DFT results

Q: What does r²SCAN give for tetragonal Nb4Ta3Zr in P4/mmm, tetragonal?
A: The bare Drude plasma energy is 7.46 eV, the lowest bare plasma energy over all polarisations is 7.16 eV, the ħω of the lowest plasmon is 13.54 eV, the Q_LSP (−ε′/ε″) at 633 nm is 0.57, the total solar absorptance of an opaque surface is 31 % and the visible light transmittance of a 10 nm film is 36 %.